Within PET-OMat-S (machine-learned potential), AlSn2GeC3N (Pm) is found to have a formation energy from the elements of 0.3 eV/atom.
monoclinic Cd2La2CuAgP4 (#8) was studied in MACE-MPA-0 (machine-learned potential), where its formation energy from the elements equals -0.7 eV/atom.
Within DFT (r2SCAN), rhombohedral CdBe4S4Se (#160) is found to have a formation energy from the elements of -1.0 eV/atom.
Within hybrid DFT (HSE06), W6PtAl (Pm-3) is found to have a formation energy from the elements of 0.0 eV/atom.
tetragonal Zn2SiGeSb4 (#82) was studied in PET-MAD-S 1.6 (machine-learned potential), where its formation energy from the elements equals 0.0 eV/atom.
tetragonal VCuAl2 (#123) was studied in hybrid DFT (HSE06), where its formation energy from the elements equals -0.3 eV/atom.
tetragonal TiRhCu2 (#123) was studied in DFT (PBEsol), where its formation energy from the elements equals -0.3 eV/atom.
rhombohedral Ta2GaC (#160) was studied in DFT (LDA) (remark: doubtful: it includes the strain energy of another functional's geometry), where its formation energy from the elements equals -0.6 eV/atom.
Within hybrid DFT (HSE06), monoclinic CsRbThSnS4 (#10) is found to have a formation energy from the elements of -1.5 eV/atom.
Within DFT (LDA), tetragonal CsBe4P3 (#123) is found to have a formation energy from the elements of -0.4 eV/atom.
InGa5PBi5 (Pmm2) was studied in DFT (PBEsol), where its formation energy from the elements equals 0.0 eV/atom.
tetragonal YHfZr2N (#123) was studied in DFT (PBEsol), where its formation energy from the elements equals -0.7 eV/atom.
Within vdW-DF-cx, orthorhombic Cu3Ni3Sn2 (#69) (remark: doubtful: it includes the strain energy of another functional's geometry) is found to have a formation energy from the elements of -0.1 eV/atom.
Within optPBE-vdW, tetragonal Ca2MgNBi (#123) is found to have a formation energy from the elements of -1.0 eV/atom.
Within vdW-DF2, triclinic LiCuInAlTe2S2 (#1) is found to have a formation energy from the elements of -0.8 eV/atom.
trigonal AlHfNbO6 (#163) was studied in SevenNet-0 (machine-learned potential), where its formation energy from the elements equals -2.9 eV/atom.
trigonal RbKPtF6 (#149) was studied in DFT (PBEsol), where its formation energy from the elements equals -2.1 eV/atom.
monoclinic Pb4SO3 (#6) was studied in r²SCAN+rVV10, where its formation energy from the elements equals -1.0 eV/atom.
Within SevenNet-0 (machine-learned potential), rhombohedral BaRuAs2 (#166) (remark: doubtful: it relaxed to a cell whose proportions differ from the given one's by over 8%) is found to have a formation energy from the elements of -0.6 eV/atom.
tetragonal AcZn2PAs4 (#121) was studied in DFT (r2SCAN) (remark: doubtful), where its formation energy from the elements equals -0.5 eV/atom.
Within r²SCAN-L, InGa3Al3As7 (R3m) (remark: doubtful: it includes the strain energy of another functional's geometry) is found to have a formation energy from the elements of -0.5 eV/atom.
Within DFT (LDA), tetragonal Ta2Co (#140) is found to have a formation energy from the elements of -0.3 eV/atom.
orthorhombic AgAlTe2 (#31) was studied in hybrid DFT (HSE06) (remark: doubtful: it includes the strain energy of another functional's geometry), where its formation energy from the elements equals -0.4 eV/atom.
tetragonal ScB4N5 (#119) was studied in DFT (r2SCAN), where its formation energy from the elements equals -1.0 eV/atom.